Calculated properties

GGA-PBEsol predicts that Mg2Cd2ZnCuO6 (Cm) has a D(E) averaged from about 0.4 eV below to about 0.4 eV above E_F of 0.191 states/eV per atom, a spin polarization ratio near the Fermi energy of -60.75 %, a highest spin magnetic moment among all atomic sites of 0.573 μ_B and a MgCdZnO3–MgCdCuO3 mixing energy (P1 endmembers as reference) of 8.020 meV per atom.